Calculated properties

At the DFT (r2SCAN) level, a neutral C vacancy (next to 4 Hf and 2 Ta) in C₅Hf₄Ta (I4/m) (30 atoms/cell) shows a DOS near EF (about ±0.4 eV) of 0.172 states/eV per atom.
At the DFT (PBE) level, the (100) surface of Co₂NiSi₆ (Immm) (3.8 Å thick layer) shows a surface formation energy of 1.51 J m⁻².
According to DFT (PBEsol), the (11-20) surface of InAlAsSb (P3m1) (4.3 Å film) has a CBM depth below vacuum of 3.73 eV.
According to DFT (PBE), Si substituting for In in zinc-blende InAs (F-43m) (12.5% Si) has an a-axis length of 6.144 Å, a mean dopant–neighbour distance over the 4 closest atoms of 2.505 Å and a per-atom volume change ΔV/V0 of -2.050 %.
In the lab, Hf0.5Ti0.5O2 (orthorhombic, Pbcn) shows an optical gap of 3.42 eV (film, annealed, indirect allowed transition, XPS Hf:Ti 0.38:0.62, optical absorption). At the vdW-DF level, Sc at the Ti position in ordered Hf₀.₅Ti₀.₅O₂ (Pmc2₁) (sublattice concentration 1/4) shows a calculated largest eigenvalue gap in the neighborhood of the Fermi level of 3.025 eV and a calculated energy gap between occupied and unoccupied states of 0.000 eV.
According to r²SCAN+rVV10, the (001) surface of MoTaW₂ (C2/c) (4.5 Å thick layer) has a DOS near EF (about ±0.2 eV) of 1.102 states/eV per atom.
According to PW91, Co at the Fe position in B2 FeTi (dopant: Co, 25%) has a DOS near EF (about ±0.4 eV) of 0.595 states/eV per atom, a spin polarization ratio near the Fermi energy of 24.99 %, a net magnetic moment of the simulation cell (spin only) of 0.783 Bohr magnetons and a highest spin magnetic moment among all atomic sites of 0.659 Bohr magnetons.
According to PBE+D3(BJ), MoSSe₄Te₃Ti₂W (Pm) has a volume per atom of 21.6 Å³ per atom.